Calculated properties

GGA-PBEsol run on HfZrCN [P-3m1], 4 + 4 superlattice finished: formation energy = -1.46 eV/atom
SevenNet-0 (machine-learned potential) run on HfZrFeNi [Amm2] finished: formation energy = -0.37 eV/atom
r²SCAN run on TaWRh4Ni2 [Amm2], 3 + 3 superlattice finished: formation energy = -0.36 eV/atom
HSEsol run on Po3Bi2, ultrathin sheet finished: ionization potential = 5.24 eV